Calculated properties

potassium indium neptunium bromide K2InNpBr8 (P2/m) by r2SCAN+rVV10 → electron effective mass m_e* along the b direction 0.43 m_e, electron effective mass at 14° from [101] 1.2 m_e, electron effective mass at 12° from [10−1] 3.0 m_e
calcium manganese oxide Ca2MnO4 (I4_1/acd) by r2SCAN+U → in-plane electron effective mass m*_ab 0.31 m_e
C10H20N4O3 (P-1) by r2SCAN+rVV10 → m_e* at 14° from b 0.92 m_e, electron m* at 16° relative to the a–b plane normal 1.4 m_e, electron effective mass at 14° from the normal to the bc plane 1.8 m_e
C38H30S2 (P-1) by r2SCAN+rVV10 → electron effective mass at 14° from [11−1] 5.9 m_e, electron effective mass at 21° from the normal to the bc plane 18 m_e
sodium strontium plutonium bromide Na2SrPuBr8 (P2/m) by r2SCAN+rVV10 → electron effective mass at 20° from the normal to the bc plane 6.7 m_e, conduction-band effective mass at 20° from the c axis 36 m_e
PaTlOBr4 (C2/m) by r2SCAN+rVV10 → electron effective mass m_e* along the b direction 10 m_e, electron effective mass m_e* along the c direction 21 m_e
SbF5 (I4/m) by r2SCAN+rVV10 → in-plane electron effective mass m*_ab 0.94 m_e, electron effective mass m_e* along the c direction 0.67 m_e
copper zinc gold oxide CuZnAuO4 (Imma) by r²SCAN → electron effective mass m_e* along the b direction 0.85 m_e, electron effective mass along the a axis 0.88 m_e